## AlO (aluminum oxide) (space group No. 44), under biaxial strain of -3% in the (010) plane, other dimensions fixed
DFT (r2SCAN) results
theoretical band gap: 2.34 eV

## Zr-Ag-Sn compound ZrAgSn (space group No. 189), fixed ZrAgAl cell
DFT (LDA) results
theoretical band gap: 0.00 eV

## infinite-layer SrCuO2 (space group P4/mmm), -3.6% biaxial strain in the (100) plane
hybrid DFT (HSE06) results
theoretical band gap: 0.00 eV
measured: unstrained SrCuO2 (phase not stated): optical gap = 1.8 eV

## ordered AgCuAl0.5In0.5GaSe2Te2 (space group No. 5)
hybrid DFT (HSE06) results
theoretical band gap: 1.19 eV

## Ni8Si (nickel silicide) (space group No. 139)
DFT-PBEsol results
theoretical band gap: 0.00 eV

## ordered In0.5Ga0.5P (space group No. 160), R3m ordering, 25% unlike pairs
hybrid DFT (HSE06) results
theoretical band gap: 1.61 eV
measured: In0.5Ga0.5P (phase not stated): band gap = 1.8 eV

## Cr-Mn-Al compound Cr2Mn4Al3 (space group No. 164)
PBEsol+SOC results
theoretical band gap: 0.00 eV

## As2S2Se (space group No. 160), fixed Sb2S2Se cell
GW (G0W0@r²SCAN) results
theoretical band gap: 0.64 eV
measured: unstrained As2S2Se (amorphous): optical gap = 1.79 eV (298 K, photon energy where absorption coefficient is about 8 cm-1, optical transmission)

## ReS2SeSnTe (space group No. 8), ε_biax = +1.5% in the (010) plane
DFT-PBEsol results
theoretical band gap: 0.00 eV

## UCo5Si3 (uranium cobalt silicide) (space group No. 123), under biaxial strain of +2.25% in the (001) plane, other dimensions fixed
HISS results
theoretical band gap: 0.00 eV

## ordered Ba0.5Sr0.5PtSn3 (space group No. 38)
r²SCAN+SOC results
theoretical band gap: 0.00 eV

## Na3PuO4 (sodium plutonium oxide) (space group No. 69), under biaxial strain of +3.6% in the (001) plane, other dimensions fixed
hybrid DFT (HSE06) results
remark: doubtful
theoretical band gap: 0.00 eV

## trirutile CuO6Ta2
WC results
theoretical band gap: 0.00 eV
measured: CuO6Ta2 (phase not stated): band gap = 2.4 eV

## ordered Ba0.5Sr0.5ZnCl4 (space group No. 82)
hybrid DFT (HSE06) results
theoretical band gap: 6.03 eV

## C23H12F3NO6S4 (space group No. 2)
HSE06+D3(BJ) results
theoretical band gap: 1.77 eV

## A15 Fe (space group Pm-3n)
DFT (LDA) results
theoretical band gap: 0.00 eV
measured: Fe (phase not stated): band gap = 0 eV (a metal, no gap)